DFT results

| Formula | Case | Functional | Remark | E_slab+ads − E_slab − E_ads,free [eV] |
|---|---|---|---|---|
| NEt3 adsorbed on amorphous SiO2 with 4.1 F per nm² | coverage 0.69 per nm², intact | ωB97M-V//r²SCAN+rVV10 | not checked against measurements; one small patch, and a learned potential made the glass; the surface is metastable, as it has a lower form | -0.69 |